According to r2SCAN+rVV10, amorphous HfO<sub>2</sub> with 7.5 HCl nm⁻² adsorbed on the clean surface (periodic surface cell, 1.20 nm² in area) (remark: a rebuilt layer, which a real surface needn't reach; from a provisional projection; one patch of a glass that a learned potential made) has a mean ICOHP of the intact back bonds to Hf before the modification (surface O bonded to 1 H of the added atoms) of -5.07 eV and a mean ICOHP of the intact back bonds to Hf after the modification (surface O bonded to 1 H of the added atoms) of -3.58 eV.